Computed values

We ran r2SCAN+U shifted to the HSE06 gap on NaYbMnO3 [No. 63] and found that its refractive index at 589 nm (along a) is 1.95, its refractive index at 589 nm (along b) is 1.82 and its refractive index at 589 nm (along c) is 1.94.